the PbTh (11-20) surface (R-3m, rhombohedral) (7.0 Å film) was studied in r²SCAN, where its mean nearest-neighbour distance equals 3.309 angstrom, its distance between the top and bottom atomic planes of the slab equals 4.894 angstrom and its separation of the closest pair of atoms equals 3.288 angstrom.

the corundum-type In2O3 (0001) surface (4.9 Å film) was studied in GGA-PBE, where its conduction band minimum below the vacuum level equals 4.5 eV. In experiments on In2O3 (Ia-3), the electron affinity is 4.5 eV.

Within GGA-PBE, HfO8Ti2V (Pm, monoclinic) (remark: doubtful: the gap is so narrow that the bands may be inverted) is found to have a m_e* of 1.52 m_e.

The (100) surface of NaScZn4N4 (P2/m) (17.3 Å film) was studied in GGA-PBEsol, where its conduction band minimum below the vacuum level equals 2.9 eV.

A two-dimensional (2D) nanosheet of portlandite CaH2O2 (3 layers) was studied in r²SCAN+D3(BJ), where its hole conductivity effective mass (directional harmonic mean) equals 1.276 m_e.

Within r²SCAN, the Ge_Al defect in C15 Al2Ca (Fd-3m, cubic) (1 in 16) is found to have a density of electronic states g(E) within roughly 0.4 eV on either side of the Fermi level of 0.442 states/eV per atom.

Within GGA-PBE, a two-dimensional (2D) nanosheet of MoSe2Te2W (remark: doubtful: it includes the strain energy of another functional's geometry) is found to have a mixing energy relative to isostructural WMoTe4 and WMoSe4 sheets of 10.22 meV/atom.

Hf3O8 (Cmmm, orthorhombic) was studied in SevenNet-0 (machine-learned potential), where its volume per atom equals 14 Å3/atom.